InGaZnO₄ in the amorphous phase, O atom (bonded to 2 In, 1 Ga and 1 Zn; 2.94 Å from the defect) at an O vacancy holding one H (charge +1; as H on metal; the missing O was bonded to 1 In and 2 Ga; nearest metals Ga at 1.9 Å, Ga at 2.1 Å, In at 2.3 Å, Zn at 2.8 Å and Zn at 3.1 Å) by HSE06 on r²SCAN geometries (remark: such values missed their lab check; a learned potential made the glass; includes a lasting rearrangement of the glass) => ¹⁷O quadrupole coupling constant (C_Q) -1.88 MHz